First-principles data

With HSE06, we obtain for an O atom (bonded to 1 Si at 1.70 Å, 1 Al at 1.88 Å and 1 In at 2.36 Å; bonded to the added Si; 0.4 Å into the amorphous Al2O3 from the interface) at a Ga dangling bond (backed by two As and one O) with Si in place of the Ga (charge 0; 0.2 Å into the In0.5Ga0.5As from the interface) in a stack of Al2O3 on the cation-terminated In0.5Ga0.5As(001) surface (remark: one small model of the interface; the alloy is an ordered stand-in) a net charge on O from ground-state IAO population analysis of -0.83 e.
Calculations on an O atom (bonded to 4 Zr at 2.06 to 2.38 Å; 3.3 Å from the defect's centre; 2.6 Å into the amorphous ZrO2 from the interface) at interstitial H (charge +1; 2.4 Å into the amorphous ZrO2 from the interface) in a stack of ZrO2 on Al2O3 (both amorphous) with HSE06 (remark: one small model of the interface) yield a net charge on O from ground-state IAO population analysis of -0.80 e.
With HSE06, we obtain for an O atom (bonded to 2 Hf at 1.92 to 2.39 Å and 1 Y at 2.23 Å; bonded to the added Y; 0.8 Å into the monoclinic HfO2 from the interface) at Y on Hf's site (charge -1; 0.9 Å into the monoclinic HfO2 from the interface) in a stack of monoclinic HfO2(001) on amorphous SiO2 (remark: one small model of the interface) a net charge on O from ground-state IAO population analysis of -0.77 e.
With HSE06, we obtain for an O atom (bonded to 1 Si at 1.64 Å, 1 Zr at 2.18 Å and 1 Hf at 2.35 Å; 3.9 Å from the defect's centre; 0.3 Å into the orthorhombic Hf0.5Zr0.5O2 from the interface) at an O vacancy with added 2 H (charge -2; 0.1 Å into the amorphous SiO2 from the interface) in a stack of orthorhombic Hf0.5Zr0.5O2(100) on amorphous SiO2 (remark: one small model of the interface; the alloy is an ordered stand-in) a net charge on O from ground-state IAO population analysis of -0.89 e.